Calculated properties

| Formula | Space group | Case | Functional | Result | experiment |
|---|---|---|---|---|---|
| ordered CuIn$_{0.5}$Al$_{0.5}$S$_{2}$ | I$\bar{4}$ | wavelength: 589 | HSE06 with independent particles | ion-clamped IPA dielectric constant computed on HSE06 bands 5.81 | - |
| Cs2CeCl6 | P-3m1 | - | DFT-r2SCAN | enthalpy of formation -2.37 eV atom⁻¹ | Cs2CeCl6 (phase not stated): formation enthalpy -1974.1 kJ/mol, or -2.2733 eV/atom (298 K) |
| Sc-Ni-Ga compound Sc$_{3}$Ni$_{3}$Ga | Cmcm | (023) surface plane, spin-restricted | DFT-r2SCAN | surface formation energy 1.71 J/m2 | - |
| YMoO3 | Pnma | - | r2SCAN+U+rVV10 | shear modulus of elasticity 73 GPa; Young's modulus (Y) 194 GPa | - |